Crystal  Space group  Case  Method  Remark  Enthalpy difference with respect to the R-3c structure [meV/atom]
LaFeO<sub>3</sub>  Pm-3m  at 3 GPa  SCAN  doubtful: it includes the strain energy of another functional's geometry  29.46
Y<sub>2</sub>O<sub>3</sub>  R-3  at 2 GPa  GGA-PBE  doubtful: it includes the strain energy of another functional's geometry  64.16